| compound | symmetry | system | theory | remark | result |
|---|---|---|---|---|---|
| Ge–O rupture in Ge(GeH3)(OH)2–OGeH3 by HF2⁻ in aqueous medium (cluster model, native GeOx) | - | 3 additional explicit H₂O, etchant at 1 mol L⁻¹, associative reaction path | r²SCAN-D4/SMD//B3LYP-D4 | this method missed its lab check | Gibbs free energy barrier at 25 °C (largest rise from the reactants or any preceding minimum) 34.2 kJ/mol; decadic logarithm of the Eyring–Polanyi rate per bond in s⁻¹ at 25 °C with etchant at 1 mol dm⁻³ 6.8 |
| Zr(C2H3O3)(OH)(H2O)5²⁺ (aq) | - | dodecahedral, singlet, ligand bound by 1 alcohol OH and 1 carboxyl O, protonated at coordinated alcohol O; ligand, in any protonation state: glycolate | B3LYP-D4/C-PCM with no outer waters | - | r(O–H) for the most positive H 0.972 angstrom; E_ZPE 510.7 kJ/mol; number of atoms directly bonded to the zirconium atom 8 |
| TaSi2 | P6222 | free-standing 0.45 nm diameter [10-10] nanowire, 9 atoms per repeat, as Ta3Si6, 300 K, current along the wire | RPBE on rescaled r²SCAN geometries | not checked against measurements; partly reconstructed from the ideal cut | ballistic-limit conductance (chemical potential shift Δμ = -0.2 eV) 2.00 G₀; ballistic-limit conductance (chemical potential shift Δμ = -0.1 eV) 1.99 G₀; ballistic-limit conductance (chemical potential shift Δμ = +0.1 eV) 1.93 G₀; ballistic-limit conductance (chemical potential shift Δμ = +0.2 eV) 1.28 G₀ |
| gaseous NiCl2(AsH3) | - | name: (arsine)dichloronickel | G0W0@ωB97X-D3(BJ)//ωB97X-D3(BJ) | not checked against measurements | electron binding energy of occupied level 13, numbered downward from the highest with degenerate levels taken together 12.8 eV; electron binding energy of occupied level 14, numbered downward from the highest with degenerate levels taken together 13.0 eV; electron binding energy of occupied level 15, numbered downward from the highest with degenerate levels taken together 13.2 eV; electron binding energy of occupied level 16, numbered downward from the highest with degenerate levels taken together 13.8 eV; electron binding energy of occupied level 17, numbered downward from the highest with degenerate levels taken together 14.1 eV; electron binding energy of occupied level 18, numbered downward from the highest with degenerate levels taken together 14.2 eV |
| reaction MoO2(acac)2* + H* → MoO2(acac)* + Hacac* on Mo(321) | - | Hacac: acetylacetone (enol), acac: acetylacetonate | rev-vdW-DF2 | this method missed its lab check; a lower path, on which other bonds change too, may exist; the barrier may be far too high, as the path may not begin at the reactant's lowest pose; only an estimate, as no saddle converged | barrier height from the separately adsorbed reactants 2.06 eV |
| interstitial Zn in amorphous La2O3 | - | q = +2 e, Fermi level in mid-gap, arithmetic mean over the global-minimum sites of the cells | PBEsol on r²SCAN geometries | not checked against measurements; a learned potential made the glass; the glass settled further in some cells | dissolution energy relative to bulk Zn -0.34 eV; insertion energy relative to an isolated Zn atom -1.92 eV |
| boron atom adsorbed on the (110) surface of copper | - | B at its most stable site, 1.8 atoms/nm² | r²SCAN+rVV10 on rescaled rev-vdW-DF2 geometries | the same calculation in rev-vdW-DF2 missed its lab check on pure metals | adsorption energy of B relative to gas-phase BH3 − 3/2 H2 (negative = exothermic) 0.03 eV |
| fluorinated rutile SnO2(110), with 9.3 F per nm² | - | reaction Sn(C2H5)2* + F* + Zn(C2H5)2(g) → Sn(C2H5)3* + ZnF(C2H5)(g) at a top Sn atom (originally bonded to 5 O and 1 F), 1.29 nm² cell | HSE06-D3(BJ)//r²SCAN+rVV10 | not checked against measurements; a state may be metastable; sensitive to the slab's thickness | ligand uptake energy (negative = exothermic) 0.28 eV |
| TaC | Fm-3m | Ar at a vacancy trap on the C sublattice, Ar surrounded by 6 Ta and 12 C, including the cost of creating the vacancy, relative to gas-phase Ar and pure elemental C | PBEsol on rescaled r²SCAN geometries | not checked against measurements | solution energy without ZPE correction 9.47 eV; solution energy with zero-point vibrational energy (ZPVE) evaluated at the r2SCAN level 9.51 eV |
| gaseous CH2CCHNH2 | - | 10 Pa diluted in 100 Pa N2 | unimolecular rate theory on PBE0-D3(BJ) | the same calculation in ωB97M-V missed its lab check on main-group rates; faster routes may be missing | upper-limit log10 k_tot (k_tot in s⁻¹), single-step unimolecular dissociation, all channels, 100 °C -27.4; upper-limit log10 k_tot (k_tot in s⁻¹), single-step unimolecular dissociation, all channels, 200 °C -17.8; upper-limit log10 k_tot (k_tot in s⁻¹), single-step unimolecular dissociation, all channels, 300 °C -11.6; upper-limit log10 k_tot (k_tot in s⁻¹), single-step unimolecular dissociation, all channels, 400 °C -7.4; lower-limit temperature for total one-step unimolecular decomposition at 0.01 s⁻¹ 610 °C |
| non-crystalline Ga-Zn oxide of metal composition Ga:Zn = 2:1 | - | Ga atom (bonded to 5 O; 2.39 Å from the defect) at interstitial H (charge -1; as a hydroxyl; nearest metals Ga at 2.4 Å, Ga at 2.4 Å, Ga at 2.7 Å, Zn at 2.8 Å and Ga at 3.1 Å) | HSE06 on r²SCAN geometries | such values missed their lab check; a learned potential made the glass; metals trap two of the electrons; includes a lasting rearrangement of the glass | ⁷¹Ga NMR quadrupolar coupling parameter C_Q -20.4 MHz |
| bare (111)-oriented platinum surface | - | ordered monolayer of the phosphonic acid C6H2F5O3P (R-PO(OH)2 → RPO3H* + ½ H2, R = pentafluorophenyl), surface density 3.75 molecules per nm², 2 in each cell | optB88-vdW on rev-vdW-DF2 geometries | not checked against measurements; noisy by about 0.05 eV | work function of the bare surface 5.99 eV |
| Si–N bond cleavage in Si(NH2)(OH)2-NHSiH3 (a silicon nitride cluster model) by OH⁻ with N(CH3)4⁺ in aqueous solution | - | explicit solvation by 3 extra waters, 1 molar etchant in preassociated form, associative channel | ωB97M-V/C-PCM//B3LYP-D4 | this method missed its lab check; the change with temperature is unreliable; probably overstates the barrier, as another protonated group would leave first; ωB97M-V's Si-N barriers are far below those from measured etch rates | log10 k (Eyring, per bond, k in s⁻¹, 80 °C, 1 M preassociated etchant) 2.7 |
| P diffusion along the Σ13 (31-40)[0001] symmetric tilt grain boundary in hcp Ru | - | - | r2SCAN | this method missed its lab check | segregation energy relative to the most stable site in bulk Ru (negative = favourable) -2.24 eV |
| dissociation of adsorbed CH3N(CH3)CH2CHN(CH3)CH3 into adsorbed CH3N(CH3)CHCH2 and N(CH3)2 on the Al-terminated NiAl(100) surface | - | - | optB88-vdW//rev-vdW-DF2 | the same calculation in rev-vdW-DF2 missed its lab check | transition-state energy relative to the adsorbed reactant 0.72 eV |
| β-ZrF4(100) slab with one ZrF4 unit added | - | reaction Zr(CH3COO)* + 3 F* → ZrF3(CH3COO)(g) at the added Zr atom (originally bonded to 6 F), 1.54 nm² surface cell | r²SCAN+rVV10 | not checked against measurements | energy to desorb the etch product 2.74 eV |